DFT results

- strontium dodecaaluminate (SrAl12O19) [No. 194], (10-13) slab, top layer half a layer of O, then SrAl, O, Al, 2 O, 2 Al (out of 3 Al) and Al2O2, from the bulk band edges: HSE06 hybrid DFT ionization potential 6.8 eV